Relaxed structures from a DFT study of the Zn vacancy at the Se core of the 30° Shockley partial in ZnSe (F-43m)

They can include metastable forms and reference structures, such as a clean host or a free molecule. Learned potentials proposed many of the starting structures, and made any amorphous part.

The defect in the dipole's cell (Se288Zn287, charge -2), relaxed in r2SCAN:
575
Lattice="21.4935 -19.6491 0.9503 20.2659 19.6491 -1.1305 0 0 16.0278" pbc="T T T"
Zn 27.239 10.27 -0.521
Se 27.24 12.692 -0.483
Se 15.686 6.106 -0.372
Zn 11.057 6.863 -0.406
Zn 24.951 6.98 -0.41
Se 17.989 9.384 -0.378
Se 24.94 9.417 -0.429
Zn 13.325 10.166 -0.432
Zn 20.293 10.206 -0.375
Se 13.356 12.66 -0.438
Se 20.315 12.663 -0.355
Zn 15.684 13.455 -0.364
Zn 22.63 13.502 -0.386
Zn 22.714 3.688 -0.263
Se 22.666 6.135 -0.348
Zn 17.97 6.913 -0.342
Se 22.666 15.948 -0.318
Zn 18.076 16.757 -0.271
Se 13.368 2.922 -0.213
Se 20.441 2.858 -0.238
Se 18.323 -0.412 -0.058
Se 25.248 -0.424 -0.062
Zn 20.592 0.413 -0.077
Zn 27.488 0.467 -0.087
Zn 13.641 0.543 -0.014
Se 23.119 -3.683 0.1
Zn 25.424 -2.883 0.126
Zn 18.438 -2.849 0.09
Se 27.866 -6.951 0.249
Se 16.161 -3.687 0.153
Se 30.203 -3.626 0.233
Se 13.922 -6.965 0.331
Zn 30.19 -6.14 0.325
Zn 11.544 -2.815 0.296
Zn 9.295 -6.13 0.542
Se 9.275 -3.727 0.611
Zn 32.555 -2.921 0.572
Se 37.231 -3.721 0.658
Zn 4.73 -2.844 0.749
Se 39.685 -0.428 0.804
Se 4.803 -0.402 0.857
Se 32.765 -0.417 0.851
Zn 37.412 0.413 0.853
Zn 2.546 0.429 0.951
Zn 9.331 0.404 1.042
Se 37.578 2.862 1.056
Zn 5.129 3.664 1.183
Zn 33.083 3.798 1.201
Se 9.832 2.76 1.299
Se 33.068 6.212 1.27
Zn 30.74 0.671 1.403
Zn 7.555 6.866 1.385
Se 30.754 3.037 1.453
Se 12.167 5.965 1.52
Zn 28.411 7.039 1.46
Se 28.41 9.458 1.47
Zn 26.085 13.518 1.534
Se 26.134 6.163 1.59
Zn 14.386 6.852 1.599
Se 14.499 9.364 1.568
Se 21.466 9.395 1.626
Zn 16.801 10.176 1.621
Zn 23.768 10.231 1.582
Se 16.842 12.652 1.638
Se 23.773 12.671 1.608
Se 16.945 2.862 1.731
Se 23.902 2.859 1.749
Zn 19.217 3.662 1.75
Zn 26.157 3.73 1.665
Se 19.185 6.122 1.664
Zn 21.474 6.943 1.654
Zn 19.161 13.475 1.654
Se 19.212 15.935 1.724
Zn 21.543 16.779 1.7
Se 21.784 -0.417 1.942
Se 28.709 -0.407 1.941
Zn 17.102 0.427 1.92
Zn 24.056 0.416 1.923
Se 14.853 -0.409 1.974
Se 24.239 -16.768 2.099
Zn 19.641 -15.946 2.13
Se 19.627 -3.68 2.102
Zn 21.92 -2.866 2.089
Zn 14.96 -2.824 2.138
Se 19.704 -13.494 2.205
Se 26.668 -13.508 2.215
Zn 22.036 -12.676 2.184
Se 22.046 -10.216 2.209
Zn 17.418 -9.383 2.248
Zn 24.375 -9.416 2.224
Se 17.386 -6.946 2.23
Se 24.357 -6.947 2.193
Zn 26.68 -6.157 2.237
Zn 19.688 -6.124 2.181
Se 26.639 -3.676 2.15
Zn 28.961 -2.899 2.194
Zn 15.127 -12.638 2.291
Se 29.025 -10.268 2.312
Se 15.107 -10.21 2.327
Se 31.352 -6.951 2.347
Zn 12.751 -6.115 2.334
Se 12.702 -3.71 2.288
Zn 31.352 -9.46 2.398
Zn 10.461 -9.375 2.481
Se 10.448 -6.961 2.529
Zn 33.69 -6.191 2.511
Se 33.733 -3.699 2.578
Zn 8.141 -2.814 2.622
Se 5.829 -3.71 2.735
Zn 36.088 -2.908 2.665
Se 36.229 -0.436 2.843
Zn 40.86 0.417 2.817
Se 1.375 -0.413 2.947
Zn 6.033 0.376 2.87
Zn 33.988 0.462 2.877
Se 8.229 -0.474 2.977
Zn 36.477 3.717 3.072
Se 6.248 2.84 3.189
Se 34.149 2.889 3.183
Zn 8.706 3.46 3.269
Zn 31.912 7.033 3.291
Se 8.687 6.022 3.391
Se 29.592 6.238 3.449
Zn 11.042 6.844 3.425
Zn 29.553 3.832 3.472
Se 11.002 9.373 3.467
Zn 27.239 10.27 3.486
Se 27.24 12.691 3.523
Se 13.464 2.785 3.607
Se 15.683 6.089 3.608
Zn 24.951 6.98 3.597
Se 17.987 9.379 3.626
Se 24.94 9.417 3.578
Zn 13.323 10.16 3.552
Zn 20.291 10.204 3.63
Se 13.355 12.655 3.569
Zn 15.683 13.453 3.64
Zn 22.63 13.501 3.622
Se 27.336 2.892 3.673
Zn 15.681 3.59 3.747
Zn 22.716 3.688 3.744
Se 22.666 6.135 3.659
Zn 17.964 6.906 3.654
Se 20.315 12.662 3.653
Se 22.668 15.947 3.692
Zn 18.075 16.757 3.734
Se 20.443 2.858 3.768
Se 11.475 -0.51 3.87
Se 18.316 -0.412 3.941
Se 25.248 -0.424 3.944
Zn 20.587 0.412 3.929
Zn 27.488 0.467 3.919
Zn 13.668 0.423 4.018
Se 20.763 -16.778 4.126
Zn 23.109 -15.952 4.107
Se 16.15 -3.682 4.149
Se 23.118 -3.683 4.105
Zn 25.424 -2.884 4.132
Zn 18.431 -2.849 4.094
Se 23.175 -13.49 4.185
Zn 18.571 -12.663 4.217
Zn 25.524 -12.697 4.209
Se 18.57 -10.217 4.245
Se 25.533 -10.22 4.233
Zn 20.888 -9.4 4.212
Se 20.863 -6.947 4.187
Zn 16.211 -6.111 4.232
Zn 23.175 -6.143 4.188
Se 30.202 -3.626 4.241
Se 16.248 -13.492 4.282
Zn 13.945 -9.381 4.339
Zn 27.874 -9.438 4.295
Se 13.916 -6.959 4.332
Se 27.864 -6.946 4.255
Zn 30.19 -6.139 4.332
Zn 11.577 -2.822 4.341
Se 11.629 -10.198 4.466
Zn 9.292 -6.118 4.554
Se 9.279 -3.72 4.611
Zn 32.554 -2.921 4.579
Se 37.23 -3.722 4.665
Zn 4.733 -2.847 4.759
Se 39.684 -0.428 4.809
Se 4.801 -0.404 4.88
Se 32.764 -0.417 4.859
Zn 37.41 0.413 4.86
Zn 2.544 0.428 4.965
Se 37.578 2.862 5.064
Zn 5.119 3.673 5.172
Zn 33.081 3.798 5.208
Se 33.067 6.212 5.277
Zn 7.54 6.886 5.345
Zn 30.739 0.671 5.411
Se 9.913 2.781 5.404
Se 30.753 3.037 5.46
Zn 12.276 3.56 5.517
Se 12.182 6.073 5.521
Zn 28.411 7.037 5.467
Se 28.41 9.456 5.477
Zn 26.097 13.526 5.539
Se 26.134 6.163 5.597
Zn 14.489 6.868 5.586
Se 14.497 9.365 5.571
Se 21.469 9.399 5.633
Zn 16.808 10.174 5.622
Zn 23.772 10.237 5.588
Se 16.839 12.648 5.644
Se 23.782 12.679 5.616
Zn 10.269 0.316 5.731
Zn 26.158 3.729 5.672
Se 19.186 6.125 5.669
Zn 21.478 6.948 5.66
Zn 19.16 13.473 5.66
Se 19.209 15.933 5.73
Zn 21.539 16.778 5.706
Se 16.986 2.847 5.761
Se 23.903 2.859 5.756
Zn 19.257 3.668 5.768
Se 21.786 -0.419 5.946
Se 28.708 -0.407 5.948
Zn 17.143 0.407 5.944
Zn 24.058 0.415 5.928
Se 14.894 -0.443 6.014
Se 24.237 -16.767 6.111
Zn 19.642 -15.946 6.138
Se 19.626 -3.681 6.105
Zn 21.92 -2.867 6.094
Se 19.704 -13.494 6.213
Se 26.662 -13.502 6.218
Zn 22.036 -12.675 6.191
Se 22.045 -10.216 6.216
Zn 24.374 -9.416 6.23
Se 17.384 -6.946 6.233
Se 24.356 -6.947 6.2
Zn 26.678 -6.158 6.246
Zn 19.687 -6.126 6.186
Se 26.638 -3.677 6.158
Zn 14.989 -2.862 6.167
Zn 28.959 -2.899 6.202
Zn 15.125 -12.636 6.296
Se 29.02 -10.261 6.311
Se 15.105 -10.208 6.332
Zn 17.417 -9.384 6.253
Se 12.724 -3.735 6.314
Zn 31.348 -9.461 6.398
Se 31.352 -6.954 6.356
Zn 12.757 -6.143 6.353
Zn 10.462 -9.383 6.487
Se 10.45 -6.969 6.534
Zn 33.689 -6.193 6.516
Se 33.732 -3.701 6.585
Zn 8.179 -2.841 6.642
Se 5.85 -3.695 6.743
Zn 36.087 -2.91 6.672
Se 36.229 -0.437 6.849
Zn 40.852 0.418 6.824
Se 8.223 -0.43 6.904
Zn 5.996 0.445 6.87
Zn 33.988 0.461 6.884
Se 1.365 -0.414 6.953
Zn 36.475 3.718 7.078
Se 6.282 2.886 7.181
Se 34.148 2.888 7.19
Zn 8.709 3.612 7.335
Zn 31.912 7.032 7.299
Se 8.671 6.1 7.39
Zn 29.554 3.832 7.48
Se 29.593 6.238 7.457
Zn 11.021 6.855 7.505
Se 11.008 9.367 7.472
Zn 27.24 10.271 7.493
Se 27.241 12.693 7.531
Se 15.687 6.106 7.629
Zn 24.953 6.982 7.604
Se 17.985 9.38 7.633
Se 24.941 9.419 7.585
Zn 13.33 10.159 7.565
Zn 20.293 10.205 7.637
Se 13.354 12.65 7.576
Zn 15.683 13.45 7.648
Zn 22.631 13.501 7.628
Se 13.451 2.827 7.662
Se 27.337 2.893 7.681
Zn 15.744 3.635 7.724
Se 22.668 6.135 7.666
Zn 17.988 6.913 7.665
Se 20.314 12.662 7.659
Se 22.668 15.948 7.695
Zn 18.074 16.754 7.742
Se 20.456 2.854 7.786
Zn 22.728 3.689 7.756
Se 11.457 -0.461 7.93
Zn 20.609 0.408 7.941
Zn 27.488 0.468 7.926
Se 18.34 -0.422 7.962
Se 25.248 -0.423 7.951
Zn 13.702 0.399 7.993
Se 20.764 -16.777 8.134
Zn 23.109 -15.95 8.118
Se 23.117 -3.682 8.112
Zn 18.449 -2.861 8.107
Zn 25.423 -2.883 8.139
Se 23.176 -13.489 8.193
Zn 18.569 -12.662 8.223
Zn 25.525 -12.696 8.221
Se 25.532 -10.221 8.241
Zn 20.886 -9.399 8.218
Se 20.861 -6.946 8.194
Zn 16.219 -6.126 8.245
Zn 23.173 -6.141 8.194
Se 16.169 -3.697 8.174
Se 30.201 -3.627 8.248
Se 16.247 -13.49 8.288
Se 18.568 -10.216 8.252
Zn 13.947 -9.389 8.35
Zn 27.873 -9.448 8.307
Se 13.923 -6.968 8.349
Se 27.864 -6.952 8.263
Zn 30.187 -6.141 8.339
Zn 11.554 -2.847 8.307
Se 11.63 -10.199 8.475
Zn 9.297 -6.133 8.556
Se 9.278 -3.726 8.627
Zn 32.553 -2.922 8.586
Se 37.229 -3.726 8.672
Zn 4.732 -2.845 8.76
Se 39.682 -0.43 8.816
Se 4.806 -0.4 8.866
Se 32.764 -0.418 8.866
Zn 37.408 0.412 8.867
Zn 2.545 0.43 8.963
Zn 9.413 0.294 9.065
Se 37.575 2.862 9.069
Zn 5.143 3.671 9.196
Zn 33.082 3.798 9.215
Se 33.068 6.211 9.284
Zn 30.74 0.671 9.418
Se 9.823 2.768 9.372
Zn 7.539 6.877 9.407
Se 30.754 3.037 9.467
Se 12.164 6.041 9.549
Zn 28.412 7.04 9.474
Se 28.412 9.459 9.484
Zn 26.088 13.52 9.549
Zn 12.192 3.521 9.627
Se 26.135 6.165 9.604
Zn 14.477 6.861 9.625
Se 14.49 9.354 9.584
Se 21.465 9.395 9.64
Zn 16.805 10.168 9.635
Zn 23.768 10.232 9.596
Se 23.775 12.672 9.623
Zn 26.163 3.731 9.681
Se 19.185 6.121 9.68
Zn 21.48 6.944 9.668
Se 16.837 12.643 9.652
Zn 19.158 13.47 9.668
Se 19.209 15.93 9.736
Zn 21.54 16.777 9.712
Se 16.961 2.848 9.756
Se 23.909 2.859 9.767
Zn 19.245 3.665 9.77
Zn 17.142 0.402 9.944
Zn 24.064 0.415 9.939
Se 14.88 -0.424 10.008
Se 21.792 -0.42 9.962
Se 28.708 -0.406 9.955
Se 24.253 -16.765 10.113
Zn 19.637 -15.945 10.142
Se 19.632 -3.684 10.121
Zn 21.926 -2.869 10.106
Se 19.702 -13.494 10.218
Se 26.665 -13.504 10.23
Zn 22.033 -12.673 10.197
Se 22.043 -10.214 10.222
Zn 24.37 -9.412 10.237
Se 17.388 -6.948 10.249
Se 24.355 -6.944 10.206
Zn 26.677 -6.155 10.25
Zn 19.691 -6.129 10.198
Se 26.638 -3.675 10.163
Zn 14.973 -2.857 10.163
Zn 28.959 -2.897 10.208
Zn 15.127 -12.638 10.306
Se 29.021 -10.267 10.326
Se 15.108 -10.21 10.343
Zn 17.419 -9.385 10.264
Se 12.705 -3.71 10.309
Zn 31.347 -9.466 10.412
Se 31.352 -6.96 10.361
Zn 12.754 -6.12 10.352
Zn 10.463 -9.375 10.495
Se 10.45 -6.96 10.544
Zn 33.688 -6.196 10.525
Se 33.732 -3.704 10.591
Zn 8.142 -2.812 10.64
Se 5.831 -3.706 10.748
Zn 36.086 -2.911 10.679
Zn 40.856 0.416 10.828
Se 36.228 -0.439 10.857
Zn 6.023 0.378 10.878
Zn 33.988 0.461 10.891
Se 8.229 -0.459 10.986
Se 1.371 -0.415 10.954
Zn 36.476 3.717 11.086
Se 6.269 2.846 11.201
Se 34.149 2.888 11.197
Zn 31.913 7.034 11.306
Zn 8.703 3.483 11.418
Se 8.676 6.028 11.416
Zn 29.555 3.833 11.488
Se 29.594 6.239 11.463
Se 11.003 9.36 11.478
Zn 27.239 10.27 11.5
Se 27.24 12.692 11.537
Se 15.682 6.1 11.644
Zn 11.007 6.845 11.554
Zn 24.952 6.981 11.611
Se 17.984 9.378 11.643
Se 24.94 9.417 11.592
Zn 13.325 10.157 11.583
Zn 20.292 10.203 11.646
Se 13.352 12.649 11.582
Zn 22.629 13.5 11.636
Se 13.427 2.806 11.677
Se 27.339 2.893 11.69
Zn 15.716 3.624 11.738
Se 22.667 6.134 11.674
Zn 17.982 6.909 11.678
Se 20.312 12.66 11.667
Zn 15.681 13.449 11.656
Se 22.664 15.946 11.704
Zn 18.074 16.755 11.748
Se 20.446 2.855 11.787
Zn 22.721 3.688 11.76
Se 11.437 -0.498 11.89
Zn 20.597 0.409 11.947
Zn 27.491 0.468 11.935
Se 18.324 -0.417 11.967
Se 25.252 -0.424 11.961
Zn 13.648 0.344 12.021
Se 20.761 -16.778 12.135
Zn 23.103 -15.949 12.113
Se 23.121 -3.684 12.122
Zn 18.438 -2.857 12.113
Zn 25.427 -2.884 12.148
Se 23.173 -13.488 12.196
Zn 18.571 -12.664 12.231
Zn 25.518 -12.689 12.228
Se 25.53 -10.215 12.244
Zn 20.889 -9.4 12.229
Se 20.865 -6.948 12.204
Zn 23.177 -6.143 12.204
Se 16.153 -3.68 12.178
Se 16.248 -13.492 12.296
Se 18.571 -10.218 12.261
Zn 27.868 -9.434 12.313
Se 27.863 -6.943 12.267
Zn 16.212 -6.111 12.253
Zn 30.188 -6.137 12.344
Se 30.202 -3.625 12.253
Zn 13.946 -9.379 12.355
Se 13.917 -6.956 12.35
Zn 11.566 -2.821 12.357
Se 11.631 -10.197 12.481
Zn 9.291 -6.116 12.568
Se 9.272 -3.716 12.626
Zn 32.554 -2.921 12.592
Se 37.229 -3.726 12.678
Zn 4.728 -2.846 12.772
Se 39.684 -0.43 12.821
Se 4.796 -0.403 12.883
Se 32.765 -0.418 12.873
Zn 37.41 0.412 12.873
Zn 2.539 0.427 12.972
Se 37.578 2.861 13.077
Zn 5.102 3.68 13.18
Zn 33.083 3.799 13.223
Se 33.068 6.213 13.291
Zn 30.741 0.672 13.426
Zn 7.538 6.892 13.401
Se 9.912 2.783 13.461
Se 30.755 3.037 13.475
Zn 28.411 7.039 13.481
Se 28.41 9.458 13.491
Se 12.178 6.075 13.568
Se 26.134 6.163 13.61
Se 14.496 9.369 13.594
Se 21.468 9.397 13.647
Zn 16.807 10.175 13.646
Zn 23.77 10.236 13.603
Se 23.779 12.677 13.629
Zn 26.093 13.524 13.555
Zn 12.28 3.551 13.74
Zn 26.158 3.73 13.687
Se 19.185 6.125 13.688
Zn 14.481 6.875 13.653
Zn 21.477 6.945 13.675
Se 16.839 12.649 13.659
Zn 19.159 13.473 13.675
Se 19.208 15.933 13.743
Zn 21.538 16.779 13.72
Zn 10.297 0.313 13.823
Se 16.954 2.855 13.755
Se 23.903 2.859 13.772
Zn 19.232 3.667 13.774
Zn 24.059 0.415 13.944
Se 14.861 -0.408 14.038
Se 21.787 -0.419 13.965
Se 28.71 -0.407 13.963
Zn 17.119 0.413 13.954
Se 24.227 -16.767 14.113
Zn 19.642 -15.947 14.15
Se 19.628 -3.681 14.124
Zn 21.922 -2.868 14.111
Se 19.704 -13.495 14.226
Se 26.66 -13.496 14.227
Zn 22.036 -12.676 14.207
Se 22.046 -10.216 14.231
Zn 24.374 -9.415 14.249
Se 24.357 -6.947 14.215
Zn 19.689 -6.126 14.203
Se 26.64 -3.677 14.173
Zn 28.961 -2.899 14.216
Zn 14.975 -2.83 14.184
Zn 15.126 -12.636 14.311
Se 29.018 -10.255 14.322
Se 15.106 -10.208 14.347
Zn 17.418 -9.383 14.269
Se 17.386 -6.946 14.25
Zn 26.68 -6.158 14.262
Se 12.716 -3.721 14.329
Zn 31.347 -9.456 14.42
Se 31.352 -6.951 14.364
Zn 12.755 -6.129 14.368
Zn 10.462 -9.379 14.501
Se 10.45 -6.965 14.546
Zn 33.69 -6.192 14.532
Se 33.733 -3.7 14.597
Zn 36.088 -2.909 14.686
Zn 8.165 -2.837 14.664
Se 5.841 -3.699 14.756
Zn 40.854 0.417 14.837
Se 8.198 -0.437 14.907
Se 36.231 -0.437 14.864
Zn 5.982 0.451 14.883
Zn 33.989 0.462 14.898
Se 1.367 -0.414 14.965
Zn 36.477 3.718 15.093
Se 6.235 2.887 15.178
Se 34.15 2.889 15.204
Zn 31.912 7.033 15.313
Zn 8.662 3.582 15.426
Se 8.683 6.098 15.401
Zn 29.553 3.833 15.494
Se 29.592 6.239 15.471
Se 11.004 9.387 15.48
Se 27.337 2.892 15.695
Zn 15.637 3.607 15.717
Se 11.432 -0.438 15.984
Se 20.762 -16.778 16.145
Zn 23.108 -15.951 16.13
Se 23.177 -13.49 16.205
Zn 18.571 -12.663 16.238
Zn 25.528 -12.699 16.239
Zn 20.888 -9.399 16.235
Se 20.863 -6.947 16.21
Zn 23.175 -6.142 16.21
Se 16.248 -13.491 16.302
Se 18.57 -10.217 16.266
Se 25.535 -10.222 16.255
Zn 27.878 -9.448 16.327
Zn 16.214 -6.115 16.256
Zn 13.947 -9.386 16.362
Se 11.629 -10.197 16.489
